r2SCAN meta-GGA run on potassium copper uranium sulfide (K₂Cu₃US₅) (Cmcm, orthorhombic) finished: elastic constant C44 = 14.5 GPa, elastic constant C55 = 20.1 GPa, elastic constant C66 = 21.2 GPa